{"formula": "Y-Mn-Zn compound YMn₂Zn", "sg": "R3m", "xc": "PBEsol", "single-crystal elastic constant C13 [GPa]": 58.98, "single-crystal elastic constant C33 [GPa]": 142.8, "single-crystal elastic constant C44 [GPa]": 48.17, "highest spin moment of any atom [μB]": 0.489, "Poisson's ratio (Voigt–Reuss–Hill average)": 0.256, "longitudinal wave speed c_L in a polycrystal [km/s]": 4.734}
{"formula": "BaSrCa₂Bi₂O", "sg": "I4mm", "xc": "vdW-DF3-opt2", "single-crystal elastic constant C13 [GPa]": 21.32, "single-crystal elastic constant C33 [GPa]": 64.65, "single-crystal elastic constant C44 [GPa]": 20.48, "Poisson's ratio (Voigt–Reuss–Hill average)": 0.232, "longitudinal wave speed c_L in a polycrystal [km/s]": 3.621, "transverse sound velocity v_t of the polycrystalline aggregate [km/s]": 2.139}
{"formula": "Cd4ZnS4Te", "sg": "I-4m2", "xc": "PBEsol", "single-crystal elastic constant C13 [GPa]": 51.71, "single-crystal elastic constant C33 [GPa]": 72.25, "single-crystal elastic constant C44 [GPa]": 23.02, "Poisson's ratio (Voigt–Reuss–Hill average)": 0.362, "longitudinal wave speed c_L in a polycrystal [km/s]": 4.039, "transverse sound velocity v_t of the polycrystalline aggregate [km/s]": 1.878}
{"formula": "Cd₂SiTe₄", "sg": "I4̄2m", "xc": "GAM", "single-crystal elastic constant C13 [GPa]": 17.85, "single-crystal elastic constant C33 [GPa]": 30.76, "single-crystal elastic constant C44 [GPa]": 15.94, "Poisson's ratio (Voigt–Reuss–Hill average)": 0.277, "longitudinal wave speed c_L in a polycrystal [km/s]": 2.737, "transverse sound velocity v_t of the polycrystalline aggregate [km/s]": 1.521}
{"formula": "cadmium tin selenide (CdSnSe)", "sg": "P3m1", "xc": "HSE06", "single-crystal elastic constant C13 [GPa]": 34.92, "single-crystal elastic constant C33 [GPa]": 68.22, "single-crystal elastic constant C44 [GPa]": 24.99, "Poisson's ratio (Voigt–Reuss–Hill average)": 0.310, "longitudinal wave speed c_L in a polycrystal [km/s]": 3.128, "transverse sound velocity v_t of the polycrystalline aggregate [km/s]": 1.642}
{"formula": "Ga₅AlP₃As₃", "sg": "P3m1", "xc": "PBEsol", "single-crystal elastic constant C13 [GPa]": 37.19, "single-crystal elastic constant C33 [GPa]": 156.9, "single-crystal elastic constant C44 [GPa]": 41.32, "Poisson's ratio (Voigt–Reuss–Hill average)": 0.248, "theoretical Vickers hardness (H_v, empirical model) [GPa]": 7.063, "longitudinal wave speed c_L in a polycrystal [km/s]": 5.580}
{"formula": "C11b Ti₂Pd", "xc": "PBEsol", "single-crystal elastic constant C13 [GPa]": 128.3, "single-crystal elastic constant C33 [GPa]": 193.2, "single-crystal elastic constant C44 [GPa]": 92.41, "Poisson's ratio (Voigt–Reuss–Hill average)": 0.308, "longitudinal wave speed c_L in a polycrystal [km/s]": 5.852, "transverse sound velocity v_t of the polycrystalline aggregate [km/s]": 3.082}
{"formula": "scandium silver sulfide (ScAgS₂)", "sg": "P3̄m1", "xc": "LDA", "single-crystal elastic constant C13 [GPa]": 68.03, "single-crystal elastic constant C33 [GPa]": 163.3, "single-crystal elastic constant C44 [GPa]": 16.07, "Poisson's ratio (Voigt–Reuss–Hill average)": 0.364, "longitudinal wave speed c_L in a polycrystal [km/s]": 5.125, "transverse sound velocity v_t of the polycrystalline aggregate [km/s]": 2.368}
{"formula": "VPtS2Se2", "sg": "P3m1", "xc": "rVV10", "single-crystal elastic constant C13 [GPa]": 32.39, "single-crystal elastic constant C33 [GPa]": 35.78, "single-crystal elastic constant C44 [GPa]": 16.59, "highest spin moment of any atom [μB]": 1.241, "Poisson's ratio (Voigt–Reuss–Hill average)": 0.312}
{"formula": "magnesium lanthanum iron oxide (MgLa₂FeO₆)", "sg": "R3̄", "xc": "PBEsol", "single-crystal elastic constant C13 [GPa]": 113.4, "single-crystal elastic constant C33 [GPa]": 296.0, "single-crystal elastic constant C44 [GPa]": 74.44, "highest spin moment of any atom [μB]": 1.609, "Poisson's ratio (Voigt–Reuss–Hill average)": 0.336, "longitudinal wave speed c_L in a polycrystal [km/s]": 6.145}
{"formula": "vanadium molybdenum phosphide (VMoP₂)", "sg": "P3̄m1", "xc": "PBEsol", "single-crystal elastic constant C13 [GPa]": 160.3, "single-crystal elastic constant C33 [GPa]": 458.5, "single-crystal elastic constant C44 [GPa]": 240.7, "direction-averaged Drude plasma frequency [eV]": 4.152, "intraband plasma energy for polarisation parallel to the basal plane [eV]": 3.731, "ħω_p,c [eV]": 4.886}
{"formula": "BaHfBi2", "sg": "R-3m", "xc": "rev-vdW-DF2", "single-crystal elastic constant C13 [GPa]": 35.71, "single-crystal elastic constant C33 [GPa]": 73.36, "single-crystal elastic constant C44 [GPa]": 37.78, "Poisson's ratio (Voigt–Reuss–Hill average)": 0.273, "longitudinal wave speed c_L in a polycrystal [km/s]": 2.987, "transverse sound velocity v_t of the polycrystalline aggregate [km/s]": 1.668}
{"formula": "HgAlPSe", "sg": "R3m", "xc": "PBEsol", "single-crystal elastic constant C13 [GPa]": 46.05, "single-crystal elastic constant C33 [GPa]": 136.4, "single-crystal elastic constant C44 [GPa]": 24.03, "Poisson's ratio (Voigt–Reuss–Hill average)": 0.322, "longitudinal wave speed c_L in a polycrystal [km/s]": 4.217, "transverse sound velocity v_t of the polycrystalline aggregate [km/s]": 2.163}
{"formula": "Cd₅MgSSe₅", "sg": "R3", "xc": "PBEsol", "single-crystal elastic constant C13 [GPa]": 38.07, "single-crystal elastic constant C33 [GPa]": 82.40, "single-crystal elastic constant C44 [GPa]": 13.10, "Poisson's ratio (Voigt–Reuss–Hill average)": 0.368, "longitudinal wave speed c_L in a polycrystal [km/s]": 3.751, "transverse sound velocity v_t of the polycrystalline aggregate [km/s]": 1.714}
{"formula": "magnesium copper phosphide (MgCuP)", "sg": "P4/nmm", "xc": "r2SCAN", "single-crystal elastic constant C13 [GPa]": 80.16, "single-crystal elastic constant C33 [GPa]": 175.0, "single-crystal elastic constant C44 [GPa]": 66.28, "Poisson's ratio (Voigt–Reuss–Hill average)": 0.295, "longitudinal wave speed c_L in a polycrystal [km/s]": 6.224, "transverse sound velocity v_t of the polycrystalline aggregate [km/s]": 3.359}
{"formula": "ZrGe₄SiN₈", "sg": "R3m", "xc": "PBEsol", "single-crystal elastic constant C13 [GPa]": 114.6, "single-crystal elastic constant C33 [GPa]": 387.6, "single-crystal elastic constant C44 [GPa]": 126.3, "Poisson's ratio (Voigt–Reuss–Hill average)": 0.248, "longitudinal wave speed c_L in a polycrystal [km/s]": 8.107, "transverse sound velocity v_t of the polycrystalline aggregate [km/s]": 4.695}